compound; symmetry; case; theory; remark; work function [eV]
GaPdBa; -; (110)-oriented film, ~10 Å thick, indexed on the ordered crystal's axes, outermost Ba replaced by La; BEEF-vdW; -; 2.9
CoMnTe2; P-4m2; isolated sheet, 2-layer; r2SCAN+rVV10; doubtful; 5.0
Bi2Mg4N(100); I4/mmm; 10.9 Å slab; MVS; -; 4.3
Sc3As2S; Immm; (010) surface, 5.3 Å film; r²SCAN; doubtful; 3.5
TaNb2Mo3; Amm2; (010) surface, 6.4 Å film; PBEsol; -; 3.9
In2Rh3Mg(10-10); P-3m1; 7.7 Å slab; r²SCAN; doubtful: the k-mesh, or the interpolation on it, may be too coarse; 4.4
NbHf4C2N3(010); Cm; 4.5 Å slab; HSE06; -; 2.5
RhIrTa(10-10); P63/mmc; 3.8 Å slab; PBEsol; -; 4.3